Simulation summary

Li₂CN₂(100)/hexagonal CdSe(10-10) interface / r²SCAN+rVV10 / work of interfacial separation 0.315 J m⁻² / shortest nearest-neighbor distance across the interface 2.38 Å / dipole potential step across the interface -1.02 eV
Ba₃MgNb₂O₉(0001) on KMnF₃(111) / r²SCAN+rVV10 with HSE06 band edges / VBO (Ba₃MgNb₂O₉ relative to KMnF₃) -0.0276 eV / CBO (Ba₃MgNb₂O₉ relative to KMnF₃) -0.846 eV
Al(110) on Ca₄Bi₂O(001), coincidence cell 2 / r²SCAN+rVV10 with HSE06 band edges (remark: this method failed a lab check: a barrier's change between two metals on one substrate) / ΦBn 0.735 eV / ΦBp 0.188 eV
HfTiN2 (R-3m) / DFT-r2SCAN / cell volume per atom 10.6 Å³ per atom
RuAl(111) on SrTa₂O₆(101) / r²SCAN+rVV10 with HSE06 band edges (remark: this method failed a lab check: a barrier's change between two metals on one substrate) / ΦBn 1.17 eV / ΦBp 3.63 eV
Fe5SiB2 (I4/mcm) / DFT-r2SCAN / cell volume per atom 9.9 Å³ per atom
NiS(02-21)/Ca₃SnO(110) interface / r²SCAN+rVV10 / shortest nearest-neighbor distance across the interface 2.70 Å / dipole potential step across the interface 3.02 eV
Mo₃B₂(100)/Zr(10-11) interface, coincidence cell 3 / r²SCAN+rVV10 / work of interfacial separation 4.89 J m⁻² / shortest nearest-neighbor distance across the interface 2.49 Å / contact potential difference Φ(Mo₃B₂) − Φ(Zr) 0.712 eV
Fe(110)/Ta₂N(10-10) interface / r²SCAN+rVV10 / work of interfacial separation 4.14 J m⁻² / shortest nearest-neighbor distance across the interface 2.08 Å / contact potential difference Φ(Fe) − Φ(Ta₂N) 0.759 eV
Pd(001) coating on MgO(110) / r²SCAN+rVV10 with HSE06 band edges / ΦBn 3.62 eV
AlAs(100) on LaOCl(001) / r²SCAN+rVV10 with HSE06 band edges / VBO (AlAs relative to LaOCl) 3.18 eV / CBO (AlAs relative to LaOCl) -0.439 eV
P21/m Ta2Se3(10-1) on Fm-3m Al(110) / r²SCAN+rVV10 / work of interfacial separation 0.775 J m⁻² / shortest nearest-neighbor distance across the interface 2.54 Å / contact potential difference Φ(Ta₂Se₃) − Φ(Al) 0.381 eV
CuCdGaS₃ (C222₁) / DFT-r2SCAN / incompressibility 75 GPa
LiNbO₂(0001) on SiO₂(101) [P4₁2₁2] / r²SCAN+rVV10 with HSE06 band edges / VBO (LiNbO₂ relative to SiO₂) 3.84 eV / CBO (LiNbO₂ relative to SiO₂) -1.36 eV
AlAs(111)B/Ag₂BaSnSe₄(010) interface, coincidence cell 2 / r²SCAN+rVV10 / work of interfacial separation 1.14 J m⁻² / shortest nearest-neighbor distance across the interface 2.40 Å / dipole potential step across the interface 0.0419 eV
CsBr(110) on hexagonal MoTe₂(0001) / r²SCAN+rVV10 with HSE06 band edges / VBO (CsBr relative to MoTe₂) -1.34 eV / CBO (CsBr relative to MoTe₂) 3.02 eV
Na(110)/Ni(110) interface / r²SCAN+rVV10 / work of interfacial separation 1.58 J m⁻² / shortest nearest-neighbor distance across the interface 2.75 Å / contact potential difference Φ(Na) − Φ(Ni) -1.42 eV
TaN(10-10) [P-62m]/FeCo(110) interface / r²SCAN+rVV10 / shortest nearest-neighbor distance across the interface 1.92 Å
R-3m RbLuS2(0001) on P63/mmc MoSe2(0001) / r²SCAN+rVV10 with HSE06 band edges / VBO (RbLuS₂ relative to MoSe₂) 0.764 eV / CBO (RbLuS₂ relative to MoSe₂) 2.60 eV
CuCrO₂(01-12)/ZnSiAs₂(101) interface / r²SCAN+rVV10 / work of interfacial separation 0.598 J m⁻² / shortest nearest-neighbor distance across the interface 2.15 Å / dipole potential step across the interface -0.617 eV
WS₂(0001) on CaMg₂N₂(0001), coincidence cell 2 / r²SCAN+rVV10 with HSE06 band edges / VBO (WS₂ relative to CaMg₂N₂) -0.615 eV / CBO (WS₂ relative to CaMg₂N₂) -2.42 eV
hexagonal ZnSe / an estimate of the branch point (r²SCAN) / branch-point energy EBP above the valence-band edge 1.20 eV
Pm-3m TiTc(110) on I-42m Cu2ZnGeS4(110) / r²SCAN+rVV10 / shortest nearest-neighbor distance across the interface 2.28 Å / dipole potential step across the interface -0.791 eV
Sr₃V₂O₈(0001)/rhombohedral Al₂O₃(0001) interface / r²SCAN+rVV10 / work of interfacial separation 2.01 J m⁻² / shortest nearest-neighbor distance across the interface 1.80 Å / dipole potential step across the interface -1.79 eV
β-(InₓGa₁₋ₓ)₂O₃ (x = 0.125)/β-AlInₓGa₁₋ₓO₃ (x = 0.25) interface, (010) orientation, at the in-plane lattice constant of β-In₀.₂₅Ga₁.₇₅O₃ / a dielectric-dependent hybrid with spin–orbit coupling (remark: this method failed a lab check: barrier for holes) / VBO (β-In₀.₂₅Ga₁.₇₅O₃ relative to β-AlIn₀.₂₅Ga₀.₇₅O₃) 0.0166 eV
NaBiO₃(0001) on MgO₂H₂(0001) / r²SCAN+rVV10 with HSE06 band edges / VBO (NaBiO₃ relative to MgO₂H₂) -0.296 eV / CBO (NaBiO₃ relative to MgO₂H₂) -4.20 eV
Fd-3m MgAl2O4(111) on P-3m1 Ba5Nb4O15(0001) / r²SCAN+rVV10 / work of interfacial separation 2.40 J m⁻² / shortest nearest-neighbor distance across the interface 1.89 Å / dipole potential step across the interface 0.723 eV
Ag(111)/rhombohedral MoS₂(0001) interface / r²SCAN+rVV10 / shortest nearest-neighbor distance across the interface 2.81 Å / dipole potential step across the interface 0.0188 eV
Co₂MnAl(110)/Ca(110) interface, coincidence cell 4 / r²SCAN+rVV10 / work of interfacial separation 2.07 J m⁻² / shortest nearest-neighbor distance across the interface 2.65 Å / contact potential difference Φ(Co₂MnAl) − Φ(Ca) 1.95 eV
Pa-3 ZnSe2(100) on Fd-3m Si(100) / r²SCAN+rVV10 with HSE06 band edges / VBO (ZnSe₂ relative to Si) -0.198 eV / CBO (ZnSe₂ relative to Si) 0.339 eV
Fm-3m HfN(100) on Cmcm CaSO4(010) / r²SCAN+rVV10 with HSE06 band edges (remark: this method failed a lab check: a barrier's change between two metals on one substrate) / ΦBn 1.47 eV / ΦBp 6.75 eV
F-43m ZnS(110) on R-3m KNdS2(10-14) / r²SCAN+rVV10 / work of interfacial separation 0.426 J m⁻² / shortest nearest-neighbor distance across the interface 2.36 Å / dipole potential step across the interface 1.25 eV